Computed values

HSE06 gives Cu3Ag (Pmmn) a V/N of 13.5 Å^3/atom. MACE-MPA-0 (machine-learned potential) gives YScTaNbO8 (P2) (+1% uniaxial strain along [100]) a strain energy Es of 0.587 meV per atom and a uniaxial stress σ (positive in tension) of 1.524 GPa. r2SCAN gives LaGa2 (P6/mmm) ([1-100] axis strained uniaxially by -1%) (remark: without LO-TO splitting) a top zone-centre optical mode of 251 cm^-1. vdW-DF gives Pd8AuGe2 (C2/m) (remark: doubtful: it includes the strain energy of another functional's geometry) a ΔEf of -0.20 eV atom⁻¹. PBEsol gives TiPdPb (F-43m) a ΔEf of -0.33 eV atom⁻¹. LDA predicts that HgZnTe2 (P63mc) has a bulk modulus B0 of 50 GPa. r2SCAN gives Cu2ZnSiTe4 (Ama2) a lowest photon energy hν with α ≥ 10 μm⁻¹ of 1.389 eV, a reflectance at 589 nm of 33.39 %, a refractive index n (λ = 589 nm) of 3.560, an imaginary refractive index (589 nm) of 0.765, a refractive index n (λ = 193 nm) of 1.730 and an imaginary refractive index (193 nm) of 2.237. HSE06 gives Mg2ZnHgSSe3 (Pm) (at 4 GPa) a theoretical minimum direct band gap of 2.038 eV and a directional harmonic mean hole mass ⟨1/mh*⟩⁻¹ of 0.383 m₀. PBEsol gives Fe3Pd2Pt4Ni3 (P2/m) a D(E) averaged from about 0.4 eV below to about 0.4 eV above EF of 0.966 states/eV per atom, a spin polarization near EF of -52.49 % and a largest single-site spin moment (m_max) of 3.194 Bohr magnetons. LDA predicts that bismuth disulfide (C2/m) (in the unit cell of SbS2) has a theoretical minimum direct band gap of 0.552 eV. PBEsol predicts that Ni2AgPb (Fm-3m) has a ΔEf of 0.16 eV atom⁻¹. HSE06 predicts that TiRh2Al (Fm-3m) has a V/N of 13.9 Å^3/atom. HSE12s gives Hf2In2C (R-3m) (+1.5% isotropic strain within the (0001) plane) a theoretical bandgap of 0.00 eV. rVV10 predicts that CAsF5N2OS2 (P21/c) has a ΔEf of -1.13 eV atom⁻¹. PET-OMat-S (machine-learned potential) predicts that Cs2CaZn2Te4 (C2/m) (remark: without LO-TO splitting) has a top zone-centre optical mode of 199 cm^-1. MACE-MPA-0 (machine-learned potential) predicts that PbSn5Se6 (C2/m) has a V/N of 28.1 Å^3/atom. PBEsol predicts that lanthanum antimonide (P63/mmc) has a D_calc of 6.216 g/cc, a mean NN distance of 3.270 angstrom, an a-axis lattice constant of 4.499 angstrom, a cell parameter along the c axis of 7.945 angstrom and a shortest interatomic distance involving La of 3.270 angstrom. PBEsol predicts that Ru3Ni2Co2 (R-3m) (in the unit cell of Ru3Rh2Co2) has a net magnetization of 0.66 μ_B/atom. PBEsol+DMFT predicts that ZrNi2In5 (I4/mmm) (+0.5% isotropic strain within the (001) plane) has a largest persistent d-electron local moment in the paramagnet of 0.040 Bohr magnetons, a max. instantaneous d moment of 0.932 Bohr magnetons and a mass enhancement m*/m of 1.124. rVV10 gives CH7P7S4 (Pc) a directional harmonic mean hole mass ⟨1/mh*⟩⁻¹ of 3.554 m₀, a G_Hill of 3.84 GPa, a Young's modulus E in the Hill approximation of 10.55 GPa and a ν_VRH of 0.371. TASK gives Cs2LiYI6 (Fm-3m) (remark: doubtful) a directional harmonic mean hole mass ⟨1/mh*⟩⁻¹ of 1.045 m₀. SevenNet-l3i5 (machine-learned potential) gives URhGa5 (P4/mmm) a V/N of 18.2 Å^3/atom. PBEsol+DMFT gives Sr2MnNbO6 (I4/m) a theoretical bandgap of 1.35 eV. PET-OMAD-S (machine-learned potential) gives Cs4CdZnGe2 (C2/m) (+3% isotropic strain within the (001) plane) a strain energy Es of 4.949 meV per atom and an average in-plane normal stress (+ tensile, − compressive) of 0.625 GPa.